Simulation summary

4H-germanium carbide [P6$_3$mc], [0001] axis strained by -4.5%, remaining dimensions unchanged | r2SCAN meta-GGA | nearest-neighbor distance averaged over all atoms: 1.923 Å | d$_{min}$(C–first shell): 1.917 Å | first-shell C bond distance (max.): 1.958 Å
TiCo$_4$Pt [F-43m], under biaxial strain of -1.5% in the (111) plane, other dimensions fixed | DFT (PBEsol) | nearest-neighbor distance averaged over all atoms: 2.422 Å | d$_{min}$(Co–first shell): 2.284 Å | first-shell Co bond distance (max.): 2.326 Å
ErNiSb [F-43m], lattice parameters set to ErNiBi values | DFT (PBEsol) | nearest-neighbor distance averaged over all atoms: 2.766 Å | mean distance d$_{avg}$ of the 4 nearest atoms from the Sb site: 2.766 Å
cobalt metaphosphate [P-31m], lattice parameters set to CoAs$_2$O$_6$ values | r2SCAN meta-GGA | nearest-neighbor distance averaged over all atoms: 1.820 Å | mean distance d$_{avg}$ of the 6 nearest atoms from the P site: 1.769 Å
Cs$_4$KCuO$_2$Te [P4/mmm], lattice parameters set to Cs$_4$KCuO$_2$Se values | r2SCAN meta-GGA | nearest-neighbor distance averaged over all atoms: 2.638 Å | mean distance d$_{avg}$ of the 12 nearest atoms from the Te site: 3.952 Å
Ba$_2$CdB$_2$O$_6$ [R-3m], lattice parameters set to Ba$_2$MgB$_2$O$_6$ values | r2SCAN meta-GGA | nearest-neighbor distance averaged over all atoms: 1.693 Å | mean distance d$_{avg}$ of the 6 nearest atoms from the Cd site: 2.224 Å
NaIn$_3$P$_2$Te$_2$ [P-4m2], lattice parameters set to AgIn$_3$P$_2$Te$_2$ values | DFT (PBEsol) | nearest-neighbor distance averaged over all atoms: 2.620 Å | mean distance d$_{avg}$ of the 4 nearest atoms from the Na site: 2.873 Å
LiAgScAlS$_4$ [I-4], lattice parameters set to LiAgAlGaS$_4$ values | HSE06 hybrid DFT | nearest-neighbor distance averaged over all atoms: 2.311 Å | mean distance d$_{avg}$ of the 4 nearest atoms from the Sc site: 2.423 Å